Simulation summary

Within r2SCAN, AuZnIn2 (Amm2) is found to have a compression modulus of 68 GPa. cubic In2CaO4 (Fd-3m, no. 227) was studied in r2SCAN, where its compression modulus equals 137 GPa. ZrCuGe (P4/nmm) was studied in r2SCAN, where its compression modulus equals 144 GPa. Nb2RuPt (P4/mmm) was studied in r2SCAN, where its compression modulus equals 248 GPa. orthorhombic SnInY (Cmcm, no. 63) was studied in r2SCAN, where its compression modulus equals 61 GPa. tetragonal GaRu5Ge4 (P4/mmm, no. 123) was studied in r2SCAN, where its compression modulus equals 232 GPa. Within r2SCAN, tetragonal NbHf4N5 (I4/m, no. 87) is found to have a compression modulus of 287 GPa. anti-Th3P4-type Bi3La4 was studied in r²SCAN+rVV10, where its compression modulus equals 54 GPa. Within r2SCAN, hexagonal Rh6CaGeAs3 (P-6m2, no. 187) is found to have a compression modulus of 186 GPa. Within r2SCAN, BaMg2Zn9 (R-3m) is found to have a compression modulus of 65 GPa. Within r2SCAN, monoclinic NiY4SeS2 (P2/m, no. 10) is found to have a compression modulus of 80 GPa. Within r2SCAN, tetragonal Ru4YP3 (P4/mmm, no. 123) is found to have a compression modulus of 186 GPa. tetragonal ZrZn6Ba6S14 (I4/mcm, no. 140) was studied in r²SCAN+rVV10, where its compression modulus equals 54 GPa. Within r²SCAN+U, orthorhombic MoCrO4 (Cmmm, no. 65) is found to have a compression modulus of 240 GPa. Within r2SCAN, cubic ZnPdNiSc (F-43m, no. 216) is found to have a compression modulus of 136 GPa. Cu2CdSiSe4 (Pmn21) was studied in r2SCAN, where its compression modulus equals 66 GPa. Within r2SCAN, orthorhombic W3ScB4 (Pmm2, no. 25) is found to have a compression modulus of 276 GPa. Within r2SCAN, orthorhombic Ag2PS3 (P2_12_12_1, no. 19) is found to have a compression modulus of 35 GPa. Cd3PCl3 (P-3m1) was studied in r²SCAN+rVV10, where its compression modulus equals 42 GPa. trigonal Al6Cu3Ir (P3m1, no. 156) was studied in r2SCAN, where its compression modulus equals 130 GPa. Within r2SCAN, Hf2Co2In (P4/mbm) is found to have a compression modulus of 132 GPa. Within r2SCAN, hexagonal Nd2OSeF2 (P6_3/m, no. 176) is found to have a compression modulus of 90 GPa. rhombohedral Fe7Mn6 (R-3m, no. 166) was studied in r2SCAN, where its compression modulus equals 117 GPa. monoclinic AuY6Se2S3 (C2/m, no. 12) was studied in r2SCAN, where its compression modulus equals 81 GPa.